First-principles data

reduced-density amorphous InGaZnO4 (ρ = 4.75 g cm⁻³), O atom (neighbours Zn at 1.95 Å (which has 4 O), Zn at 2.00 Å (4 O), Zn at 2.05 Å (4 O), In at 2.06 Å (6 O)), quenched, defect-free, sample ID 3, 1 eV broadening applied, energy calibrant: measured ZnO peak by r2SCAN with half a core hole (remark: such values missed their lab check; a learned potential made the glass) → rising-edge energy at 0.25 Mb in the O K-edge absorption spectrum 531.84 eV, O K-edge XAS centroid (528–548 eV) 539.12 eV, energy position of peak 1 of 5 in the O K-edge X-ray absorption near-edge structure 534.0 eV, position of the 2nd of 5 oxygen K-edge absorption peaks 537.4 eV, energy of the 3rd of 5 peaks in the O K-edge XAS spectrum 540.1 eV, position of the 4th of 5 absorption peaks at the O K edge 543.0 eV